Relaxed structures from a DFT study of Cd on In's site at the In core of the 90° Shockley partial in InP (F-43m)

They can include metastable forms and reference structures, such as a clean host or a free molecule. Learned potentials proposed many of the starting structures, and made any amorphous part.

The defect in the dipole's cell (CdIn287P288, charge +3), relaxed in r2SCAN:
576
Lattice="20.4103 -20.5032 0.021 22.9027 20.5032 -0.0398 0 0 16.707" pbc="T T T"
P 11.416 -10.685 0.021
P 18.675 -10.681 0.007
P 25.877 -10.654 0.003
In 13.838 -9.814 0.008
In 21.088 -9.828 0.004
In 28.275 -9.805 0.003
P 21.135 -7.267 0.002
P 28.303 -7.256 0.004
In 8.962 -6.388 0.007
In 16.327 -6.422 0.003
In 23.544 -6.4 0
In 30.702 -6.419 0.023
P 16.467 -3.855 0.004
P 30.782 -3.856 0.007
P 37.699 -3.925 -0.002
In 18.92 -3 -0.002
P 3.528 -0.467 0.014
P 19.299 -0.453 0.019
In 21.731 0.439 -0.007
P 36.884 2.931 -0.008
P 22.049 2.984 -0.009
In 24.477 3.864 -0.013
P 31.88 6.35 0.038
P 17.417 6.439 0
P 24.59 6.417 -0.007
In 34.306 7.232 -0.008
In 19.824 7.277 -0.009
In 27.015 7.259 -0.001
P 12.653 9.817 -0.013
P 19.833 9.825 0.001
P 27.052 9.821 -0.008
In 15.049 10.648 0.031
In 22.232 10.685 -0.012
In 29.473 10.67 0.006
P 22.181 13.243 -0.017
P 29.449 13.239 -0.019
In 17.398 14.033 -0.005
In 24.585 14.09 -0.026
In 19.645 17.493 -0.033
In 31.865 3.771 0.11
P 15.009 13.19 0.088
In 33.188 -3.081 0.288
P 33.939 -0.612 0.9
P 36.012 -0.629 1.74
Cd 11.469 0.694 1.888
P 12.692 -3.725 1.987
P 30.046 -0.497 2.002
In 25.371 0.445 1.989
In 40.865 0.445 2.039
P 11.415 3.172 2.023
In 6.776 3.898 2.007
In 23.234 17.506 2.045
P 22.87 20.055 2.045
P 17.637 -17.512 2.088
In 20.043 -16.65 2.093
P 19.917 -14.098 2.094
P 27.096 -14.067 2.078
In 15.029 -13.28 2.099
In 22.317 -13.24 2.091
P 15.036 -10.698 2.097
P 22.287 -10.686 2.089
P 29.45 -10.667 2.089
In 31.859 -9.879 2.089
In 10.21 -9.799 2.113
In 17.461 -9.838 2.097
In 24.683 -9.818 2.09
P 17.515 -7.267 2.102
P 24.72 -7.266 2.085
P 31.845 -7.347 2.093
P 10.222 -7.208 2.098
In 19.943 -6.417 2.091
In 27.118 -6.414 2.086
In 12.652 -6.325 2.056
P 20.09 -3.853 2.093
P 27.224 -3.859 2.073
P 5.219 -3.844 2.098
In 36.518 -3.141 2.102
In 7.646 -3.009 2.115
In 15.204 -3.005 2.051
In 22.519 -2.977 2.078
In 29.621 -3.035 2.091
P 7.234 -0.446 2.059
P 15.636 -0.445 2.119
P 22.921 -0.435 2.058
In 4.738 0.429 2.05
In 18.139 0.43 2.106
P 4.421 2.976 2.068
P 18.448 2.975 2.079
P 25.694 2.989 2.06
In 35.547 3.71 2.078
In 20.871 3.848 2.076
In 28.155 3.818 2.07
In 13.784 3.983 2.109
P 35.508 6.306 2.068
P 20.983 6.402 2.083
P 28.234 6.384 2.08
P 13.842 6.501 2.08
In 30.671 7.221 2.13
In 9.068 7.302 2.051
In 16.251 7.288 2.098
In 23.392 7.272 2.081
P 16.248 9.823 2.115
P 23.427 9.83 2.08
P 30.699 9.804 2.095
In 18.642 10.671 2.093
In 25.84 10.681 2.078
P 18.59 13.22 2.093
P 25.806 13.244 2.068
In 20.977 14.086 2.074
In 28.221 14.092 2.07
P 20.848 16.642 2.056
In 34.227 -6.529 2.223
P 33.034 2.88 2.249
P 34.168 -3.994 2.41
In 32.351 0.414 2.646
In 28.822 0.427 4.034
In 37.094 0.424 3.989
P 12.003 -0.407 4.106
P 26.433 -0.44 4.123
P 39.58 -0.439 4.054
In 1.169 0.431 4.147
P 36.857 2.966 4.147
In 39.296 3.832 4.128
In 24.485 3.85 4.147
In 10.336 3.985 4.135
P 24.451 16.646 4.138
In 19.646 17.525 4.131
P 21.249 -17.524 4.178
In 23.637 -16.654 4.177
P 16.279 -14.112 4.18
P 23.512 -14.107 4.18
In 18.697 -13.253 4.179
In 25.896 -13.239 4.173
P 11.419 -10.698 4.194
P 18.678 -10.693 4.178
P 25.857 -10.695 4.176
In 28.247 -9.854 4.176
In 13.831 -9.793 4.176
In 21.089 -9.836 4.176
P 21.139 -7.278 4.172
P 28.247 -7.318 4.176
P 13.857 -7.202 4.162
In 30.66 -6.582 4.187
In 16.304 -6.379 4.18
In 23.544 -6.407 4.17
In 9.013 -6.322 4.193
P 30.64 -4.062 4.164
P 23.682 -3.852 4.162
P 37.711 -3.9 4.203
P 16.405 -3.801 4.177
P 9.032 -3.707 4.189
In 3.949 -3.008 4.179
In 11.562 -2.955 4.163
In 18.883 -2.988 4.169
In 26.088 -2.985 4.158
P 3.602 -0.451 4.158
P 19.265 -0.441 4.2
In 21.731 0.435 4.15
In 14.501 0.472 4.222
In 7.852 0.663 4.194
P 29.35 2.944 4.179
P 14.893 3.001 4.162
P 22.054 2.981 4.155
P 7.933 3.146 4.169
In 17.311 3.849 4.178
P 31.875 6.341 4.242
P 17.398 6.399 4.184
P 24.599 6.411 4.161
P 10.25 6.507 4.163
In 34.308 7.216 4.163
In 12.653 7.32 4.171
In 19.803 7.256 4.174
In 27.023 7.265 4.163
P 12.641 9.848 4.176
P 19.827 9.809 4.176
P 27.067 9.834 4.163
In 15.054 10.631 4.212
In 22.225 10.677 4.169
In 29.49 10.697 4.175
P 22.179 13.235 4.162
P 29.491 13.282 4.158
In 17.399 14.05 4.187
In 24.581 14.086 4.155
In 31.848 3.762 4.331
P 15.029 13.164 4.264
In 32.926 -3.119 4.489
P 32.249 -0.631 5.126
P 30.169 -0.629 5.945
P 36.131 -0.501 6.134
In 40.837 0.431 6.141
P 20.095 -3.854 6.243
In 29.581 -3.121 6.237
In 22.521 -2.98 6.247
P 22.911 -0.438 6.231
In 25.331 0.459 6.229
P 25.672 3 6.244
In 20.886 3.845 6.247
In 28.118 3.847 6.238
In 23.401 7.268 6.25
P 25.805 13.24 6.243
In 20.98 14.097 6.247
In 28.219 14.085 6.243
P 20.846 16.655 6.223
In 23.233 17.518 6.224
P 22.88 20.069 6.183
P 17.615 -17.521 6.258
In 20.029 -16.664 6.262
P 19.907 -14.109 6.269
P 27.088 -14.045 6.279
In 15.073 -13.237 6.269
In 22.309 -13.25 6.269
P 15.053 -10.669 6.259
P 22.279 -10.694 6.267
P 29.449 -10.65 6.272
In 31.856 -9.854 6.292
In 10.213 -9.806 6.284
In 17.477 -9.824 6.262
In 24.673 -9.827 6.261
P 17.526 -7.259 6.25
P 24.707 -7.276 6.262
P 31.846 -7.32 6.3
P 10.226 -7.215 6.283
In 12.666 -6.354 6.278
In 19.952 -6.413 6.256
In 27.105 -6.44 6.265
P 5.213 -3.851 6.265
P 27.186 -3.89 6.259
P 12.732 -3.759 6.297
In 7.637 -3.013 6.258
In 36.512 -3.047 6.274
In 15.229 -2.931 6.296
P 7.156 -0.453 6.306
In 4.692 0.434 6.273
In 18.062 0.439 6.289
In 11.364 0.654 6.266
P 4.406 2.982 6.253
P 18.471 2.975 6.257
P 11.443 3.146 6.27
In 35.643 3.834 6.277
In 6.75 3.926 6.299
In 13.868 3.947 6.281
P 20.993 6.402 6.257
P 28.223 6.405 6.259
P 35.558 6.394 6.253
P 13.837 6.474 6.253
In 30.657 7.246 6.306
In 9.06 7.321 6.255
In 16.246 7.28 6.278
P 16.246 9.818 6.3
P 23.432 9.827 6.254
P 30.695 9.82 6.27
In 18.644 10.662 6.266
In 25.844 10.675 6.252
P 18.599 13.209 6.265
In 34.24 -6.517 6.368
P 15.575 -0.374 6.368
P 33.22 2.936 6.429
P 34.193 -3.977 6.484
In 33.848 0.463 6.818
P 26.623 -0.428 8.244
In 29.118 0.436 8.184
In 37.373 0.4 8.166
P 13.896 -7.255 8.34
P 21.136 -7.267 8.349
In 16.332 -6.413 8.344
In 23.544 -6.399 8.349
P 16.478 -3.851 8.33
P 23.687 -3.837 8.339
In 11.29 -3.018 8.311
In 18.926 -2.994 8.338
In 26.095 -2.955 8.337
P 10.514 -0.523 8.284
P 19.336 -0.455 8.304
P 39.766 -0.452 8.276
In 1.15 0.427 8.332
In 21.75 0.442 8.308
P 36.887 2.931 8.344
P 22.065 2.987 8.335
P 29.383 2.975 8.306
In 39.301 3.845 8.323
In 24.486 3.865 8.334
P 24.594 6.418 8.344
P 10.256 6.499 8.336
In 34.306 7.23 8.346
In 19.841 7.295 8.349
P 12.652 9.826 8.347
P 27.049 9.819 8.346
In 22.242 10.698 8.343
P 29.437 13.23 8.341
P 22.189 13.255 8.337
In 17.4 14.037 8.349
In 24.593 14.101 8.333
P 24.468 16.66 8.313
In 19.649 17.495 8.32
P 21.233 -17.526 8.351
In 23.618 -16.653 8.364
P 16.285 -14.1 8.362
P 23.514 -14.099 8.357
In 18.702 -13.245 8.36
In 25.886 -13.188 8.358
P 11.417 -10.689 8.378
P 18.676 -10.683 8.354
P 25.873 -10.645 8.353
In 13.843 -9.829 8.357
In 21.089 -9.828 8.355
In 28.27 -9.792 8.355
P 28.3 -7.245 8.357
In 8.948 -6.416 8.375
In 30.702 -6.415 8.376
P 30.782 -3.853 8.361
P 37.701 -3.922 8.352
P 8.857 -3.849 8.378
In 3.974 -2.996 8.366
P 3.605 -0.444 8.387
P 7.943 3.036 8.356
P 15.016 3.112 8.359
In 17.394 3.921 8.355
In 10.288 3.977 8.385
P 31.88 6.349 8.391
P 17.445 6.457 8.361
In 12.662 7.298 8.35
In 27.017 7.258 8.351
P 19.845 9.841 8.356
In 15.05 10.652 8.389
In 29.469 10.662 8.361
P 15.011 13.194 8.443
In 8.172 0.497 8.456
In 14.521 0.606 8.534
In 31.864 3.77 8.463
In 33.188 -3.08 8.641
P 33.938 -0.611 9.254
In 12.071 0.614 9.938
P 36.013 -0.627 10.092
P 12.769 -3.758 10.319
In 25.384 0.448 10.332
P 17.639 -17.511 10.441
In 20.046 -16.651 10.447
P 19.918 -14.098 10.446
P 27.08 -14.041 10.433
In 22.318 -13.24 10.448
P 22.285 -10.684 10.442
P 29.444 -10.642 10.44
In 31.856 -9.868 10.447
In 17.464 -9.84 10.446
In 24.68 -9.814 10.445
P 17.519 -7.27 10.443
P 24.716 -7.26 10.439
P 31.845 -7.338 10.448
In 19.945 -6.416 10.44
In 27.113 -6.405 10.439
In 12.677 -6.346 10.4
P 20.096 -3.852 10.435
P 27.218 -3.85 10.426
In 22.523 -2.972 10.426
In 29.618 -3.032 10.444
In 15.286 -2.949 10.402
P 15.908 -0.452 10.411
P 30.038 -0.492 10.356
P 22.939 -0.431 10.385
In 18.283 0.435 10.424
In 40.879 0.446 10.384
P 4.389 2.978 10.428
P 18.516 2.986 10.433
P 25.7 2.993 10.412
P 11.441 3.059 10.423
In 35.547 3.708 10.431
In 28.16 3.821 10.423
In 6.731 3.926 10.423
In 20.913 3.863 10.431
In 13.799 3.979 10.407
P 35.509 6.305 10.422
P 21.007 6.415 10.436
P 28.238 6.387 10.433
P 13.849 6.501 10.445
In 9.048 7.332 10.41
In 16.257 7.289 10.447
In 23.41 7.283 10.435
P 23.437 9.841 10.434
P 30.703 9.807 10.449
In 18.645 10.676 10.446
In 25.849 10.691 10.434
P 18.593 13.225 10.446
P 25.814 13.254 10.424
In 20.98 14.091 10.428
In 28.228 14.108 10.433
P 20.85 16.647 10.409
In 23.236 17.511 10.402
P 22.891 20.062 10.386
In 15.031 -13.284 10.452
P 15.039 -10.703 10.451
In 10.214 -9.794 10.47
P 10.234 -7.203 10.459
P 5.23 -3.83 10.463
In 36.519 -3.138 10.455
In 7.646 -2.94 10.496
In 4.78 0.438 10.495
In 30.674 7.224 10.484
P 16.251 9.827 10.47
In 34.228 -6.524 10.577
P 7.23 -0.393 10.615
P 33.032 2.88 10.602
P 34.168 -3.99 10.764
In 32.346 0.415 10.999
P 12.384 -0.453 12.256
In 37.097 0.425 12.339
P 39.583 -0.437 12.398
In 28.817 0.429 12.391
P 21.237 -17.522 12.538
In 23.627 -16.655 12.546
P 16.281 -14.111 12.536
P 23.509 -14.105 12.538
In 18.699 -13.252 12.533
In 25.892 -13.233 12.539
P 11.421 -10.699 12.549
P 18.677 -10.69 12.532
P 25.852 -10.687 12.533
In 13.835 -9.798 12.531
In 21.089 -9.833 12.532
In 28.24 -9.84 12.53
P 21.136 -7.272 12.528
P 28.243 -7.306 12.529
P 13.866 -7.21 12.517
In 30.658 -6.577 12.542
In 16.315 -6.397 12.527
In 23.541 -6.402 12.527
In 9.03 -6.268 12.544
P 30.638 -4.058 12.518
P 16.438 -3.826 12.525
P 23.678 -3.844 12.518
P 9.073 -3.652 12.545
In 3.944 -2.999 12.538
In 18.908 -2.99 12.522
In 26.085 -2.98 12.515
In 11.639 -2.92 12.46
P 3.573 -0.45 12.545
P 19.387 -0.456 12.531
P 26.424 -0.433 12.483
In 1.157 0.434 12.511
In 14.76 0.429 12.481
In 21.816 0.44 12.508
P 29.349 2.945 12.535
P 14.944 2.987 12.466
P 22.082 2.99 12.517
P 36.858 2.966 12.5
P 7.881 3.098 12.502
In 39.297 3.833 12.482
In 17.333 3.857 12.503
In 24.505 3.86 12.506
In 10.242 3.993 12.487
P 17.415 6.405 12.531
P 24.612 6.42 12.517
P 10.253 6.52 12.485
In 34.309 7.216 12.517
In 12.65 7.328 12.521
In 19.815 7.264 12.521
In 27.034 7.275 12.518
P 19.832 9.814 12.529
P 27.078 9.844 12.517
P 12.643 9.856 12.53
In 22.229 10.681 12.522
In 29.501 10.714 12.527
P 22.18 13.237 12.516
P 29.512 13.299 12.511
In 17.4 14.052 12.54
In 24.581 14.089 12.51
P 24.448 16.646 12.494
In 19.646 17.527 12.485
P 37.711 -3.898 12.556
P 31.876 6.342 12.596
In 15.055 10.635 12.564
P 15.03 13.168 12.618
In 8.389 0.586 12.721
In 31.848 3.763 12.686
In 32.925 -3.116 12.843
P 32.246 -0.629 13.48
In 10.894 0.64 13.974
P 30.166 -0.628 14.3
P 36.132 -0.5 14.486
In 40.821 0.431 14.495
P 11.415 3.084 14.537
In 13.784 3.915 14.504
P 22.854 20.065 14.536
P 17.61 -17.52 14.616
In 20.023 -16.661 14.622
P 19.906 -14.105 14.626
P 27.089 -14.059 14.634
In 15.073 -13.234 14.626
In 22.309 -13.248 14.626
P 15.053 -10.664 14.62
P 22.278 -10.692 14.624
P 29.447 -10.644 14.617
In 31.854 -9.852 14.644
In 10.214 -9.796 14.634
In 17.478 -9.825 14.62
In 24.674 -9.826 14.621
P 17.525 -7.26 14.613
P 24.705 -7.274 14.619
P 10.231 -7.203 14.627
In 19.95 -6.413 14.617
In 27.105 -6.439 14.624
In 12.668 -6.34 14.624
P 5.216 -3.857 14.61
P 20.096 -3.851 14.611
P 27.185 -3.888 14.615
P 12.735 -3.749 14.637
In 29.58 -3.121 14.593
In 15.239 -3.013 14.64
In 22.524 -2.977 14.611
In 36.512 -3.046 14.628
In 7.623 -2.949 14.606
P 15.768 -0.469 14.627
P 22.918 -0.434 14.625
In 18.231 0.435 14.604
In 25.337 0.461 14.604
P 4.402 2.983 14.615
P 18.476 2.983 14.604
P 25.676 3.002 14.609
In 35.643 3.835 14.631
In 6.763 3.901 14.612
In 20.896 3.851 14.601
In 28.122 3.85 14.597
P 13.837 6.449 14.589
P 20.996 6.405 14.61
P 28.226 6.409 14.615
P 35.559 6.394 14.607
In 9.054 7.326 14.577
In 16.237 7.271 14.612
In 23.405 7.269 14.603
P 16.244 9.811 14.65
P 23.433 9.827 14.608
P 30.698 9.826 14.623
In 18.64 10.657 14.616
In 25.846 10.676 14.604
P 18.596 13.204 14.618
P 25.807 13.237 14.595
In 20.976 14.093 14.6
In 28.222 14.087 14.591
P 20.839 16.651 14.577
In 23.226 17.515 14.577
P 31.846 -7.319 14.653
In 34.239 -6.515 14.721
P 7.075 -0.443 14.676
In 4.689 0.435 14.653
In 30.66 7.251 14.66
P 34.193 -3.975 14.837
P 33.221 2.937 14.783
In 33.849 0.463 15.171
P 10.896 -0.37 16.407
In 29.12 0.436 16.543
In 37.369 0.4 16.522
In 11.294 -2.898 16.631
P 39.76 -0.454 16.633
P 26.626 -0.43 16.614
In 10.284 3.986 16.619
P 21.234 -17.522 16.71
In 23.624 -16.651 16.712
P 16.283 -14.099 16.718
P 23.518 -14.097 16.714
In 18.7 -13.243 16.716
In 25.897 -13.199 16.708
P 13.882 -7.234 16.703
P 8.883 -3.818 16.702
P 23.688 -3.839 16.7
In 3.965 -3.009 16.7
In 26.096 -2.957 16.696
In 1.1 0.428 16.691
In 8.398 0.429 16.652
In 15 0.685 16.689
P 7.972 2.98 16.668
P 29.385 2.974 16.663
P 14.907 3.161 16.675
In 39.297 3.846 16.679
In 17.362 3.905 16.689
P 10.253 6.507 16.658
In 12.66 7.286 16.678
P 24.458 16.648 16.664
